First-principles data

formula	symmetry	system	method	nearest-neighbour Sb–P distance, charge state +2 [Å]	off-center displacement of Sb (charge state +2) [Å]	nearest-neighbour Sb–P distance, charge state +1 [Å]	off-center displacement of Sb (charge state +1) [Å]	nearest-neighbour Sb–P distance, charge state 0 [Å]	off-center displacement of Sb (charge state 0) [Å]
zinc-blende GaP	F-43m	Sb on Ga's site	DFT-HSE06	2.48	0.03	2.52	0.12	2.54	0.60